Computed values

Ti$_2$Ni$_2$Si (Immm)
functional: r²SCAN+rVV10
density of states within about 0.2 eV of the Fermi level: 0.854 states/eV per atom

Li3NbO4 (I4/mmm), at 4.5 GPa
functional: DFT (PBEsol)
calculated smallest direct gap: 1.181 eV

Mg$_2$Pd$_3$Zn (P4/mmm)
functional: r²SCAN+rVV10
volume: 14.9 Å³ per atom

PbCdSn2Se4 (P2/m), -0.75% uniaxial strain along [100]
functional: HISS
calculated band gap: 0.00 eV

Cs$_2$PbCl$_2$At$_2$ (I4/mmm), under 3 GPa
functional: r2SCAN meta-GGA
lowest optical phonon at the zone centre (negative if imaginary): 24.45 cm⁻¹
mean electronic relative permittivity: 4.157
long-wavelength refractive index (mean over directions): 2.039

TaNb$_2$Au$_3$ (P4/mmm), in the unit cell of TaNb$_2$Rh$_3$
functional: r2SCAN meta-GGA
density of states within about 0.2 eV of the Fermi level: 0.602 states/eV per atom
Drude plasma energy (mean over directions): 7.017 eV
Drude plasma energy (in the basal plane): 7.758 eV
Drude plasma energy (along c): 5.228 eV
resistivity times mean free path, ρλ (mean over directions): 7.403 10⁻¹⁶ Ω m²
resistivity times mean free path, ρλ (in the basal plane): 5.829 10⁻¹⁶ Ω m²

Y4C2SbAs (P-6m2)
functional: r2SCAN meta-GGA
formation energy: -0.91 eV per atom

AgCuMgSnTe4 (I-4), +1% uniaxial strain along [001]
functional: DFT (PBEsol)
lowest optical phonon at the zone centre (negative if imaginary): 34.62 cm⁻¹

GdCuMnGe$_2$ (I-4m2), (100) biaxial strain, ε = -3.6%
functional: SevenNet-l3i5 (machine-learned potential)
energy relative to the unstrained cell: 17.83 meV/atom
mean in-plane stress, positive in tension: -4.932 GPa

W$_3$Fe$_5$ (P4/mmm)
functional: r2SCAN meta-GGA
net magnetic moment: 1.30 μB per atom

AlTe (Fmm2)
functional: r²SCAN+D3(BJ)
formation energy: -0.42 eV per atom

Pb$_4$Ge$_3$Sn (P3m1)
functional: MACE-MPA-0 (machine-learned potential)
shear modulus (Hill average): 6.20 GPa
Young's modulus (Hill average): 17.49 GPa
elastic constant C11: 39.43 GPa
elastic constant C12: 26.95 GPa
elastic constant C13: 28.89 GPa
elastic constant C33: 52.47 GPa

VMoNbS$_6$ (Cm)
functional: rVV10
bulk modulus: 54 GPa

InGa$_2$Al$_2$As$_5$ (Imm2)
functional: DFT (PBEsol)
bulk modulus: 67 GPa

K$_2$PbSnBi$_2$ (P3m1)
functional: DFT (PBEsol)
remark: without LO-TO splitting
highest zone-center phonon frequency: 145 cm⁻¹

Li2CaCd2Te4 (C2/m)
functional: r2SCAN meta-GGA
remark: without LO-TO splitting
highest zone-center phonon frequency: 248 cm⁻¹